DFT results

Task: estimate the one-shot HSE06 on r2SCAN+rVV10 orbitals and geometries result for a free-standing (001) film of 4 cation layers cut from polar orthorhombic (Pca21) HfO2 (polar axis c, with 2 H2O taken up on each face per 26 Å² cell) (remark: not checked against measurements).
Answer: bulk energy of the parent phase with respect to monoclinic P21/c bulk 71.9 meV per cation

Task: estimate the r2SCAN on r2SCAN+rVV10 geometries result for a free-standing (112) film of 8 cation layers cut from tetragonal (P42/nmc) Hf0.5Zr0.5O2 (indexed on a 3.6 × 3.6 × 5.2 Å cell, Hf and Zr in alternate planes, with 1 HF taken up on each face per 37 Å² cell) (remark: not checked against measurements).
Answer: bulk energy of the parent phase with respect to monoclinic P21/c bulk 114.1 meV per cation